With RPBE ΔSCF on r2SCAN+rVV10 geometries, we obtain for a surface Ti atom (bonded to 5 N, and to Cl and W of the adsorbate; level with the adsorbate-free surface's top heavy atom) beside reacted WCl6 (split into Cl4W (on N and Ti) and 2 × Cl (on Ti)) on bare TiN(100) (coverage 0.86 per nm²) (remark: its lab check passed, but had no case like this; other products may be lower) a core-level Ti 2p3/2 binding-energy shift (relative to the substrate's own line) of 0.06 eV.

Calculations on a Ti atom (in C4H13N2OTi; bonded to O and 2 N, and to O of the surface) of the adsorbed product of the step O-Ti(NMe2)3* + OH → O-Ti(NMe2)2(OH)* + NMe2 (earlier: Ti(NMe2)4 binds at O-H and loses NMe2 as HNMe2) on TiO2(001) (anatase, hydroxylated, terminal OH at 4.7 nm⁻²) (adsorbate coverage of 0.78 per nm²) with r2SCAN ΔSCF on r2SCAN+rVV10 geometries (remark: not checked against measurements; the real surface's full reconstruction is left out; the product may have lower forms; less sure for a transition metal in a compound) yield a core-level Ti 2p3/2 binding-energy shift (relative to Ti bonded to 4 N in gaseous Ti(NMe2)4) of 0.89 eV, an initial-state part of the Ti 2p3/2 shift (relative to Ti bonded to 4 N in gaseous Ti(NMe2)4) of 1.45 eV and a final-state (screening) part of the Ti 2p3/2 shift (relative to Ti bonded to 4 N in gaseous Ti(NMe2)4) of -0.56 eV.

With r2SCAN ΔSCF on r2SCAN+rVV10 geometries, we obtain for a Ti atom (bonded to 4 I, and to 2 Si and 2 Ti of the surface) of intact adsorbed TiI4 on clean C54 TiSi2(001) surface (adsorbate coverage of 0.64 per nm²) (remark: not checked against measurements; the thin slab distorts; the surface is metastable, as it has a lower form; partly dissociated, with a bond stretched by over 18%; less sure for a transition metal in a compound) a core-level Ti 2p3/2 binding-energy shift (relative to Ti bonded to 4 I in gaseous titanium tetraiodide, after adding the adsorbate-free surface's work function) of -5.09 eV, an initial-state part of the Ti 2p3/2 shift (relative to Ti bonded to 4 I in gaseous titanium tetraiodide, after adding the adsorbate-free surface's work function) of -2.45 eV and a final-state (screening) part of the Ti 2p3/2 shift (relative to Ti bonded to 4 I in gaseous titanium tetraiodide, after adding the adsorbate-free surface's work function) of -2.64 eV.